Simulation summary

Calculations on the etch step (*O)SiF3 + HCOOH(g) → *OH + SiF3(OCHO)(g) (HCOOH breaking the last Si-O back bond; once the site has reacted with 2 HF) on SiO$_2$(101) surface in the α-cristobalite phase with a silanol number of 4.9 OH/nm² (single silanols) (1.63 nm² surface cell) with HSE06-D3(BJ)//r2SCAN+rVV10 yield a calculated pre-reaction bandgap of the thin slab with surface states of 7.73 eV, an E$_{HOMO}$ (slab, before reaction, vs. vacuum) of -9.20 eV, a lowest unoccupied level of the slab relative to the vacuum level before reaction of -1.47 eV, a calculated gap between the highest occupied and lowest unoccupied levels of the thin slab, surface states included, after the step and loss of any gaseous product of 7.49 eV, a highest occupied energy level of the slab relative to vacuum after the reaction step and removal of any gaseous product of -8.87 eV and a slab LUMO energy vs. vacuum after reaction, with any gas-phase product removed of -1.38 eV.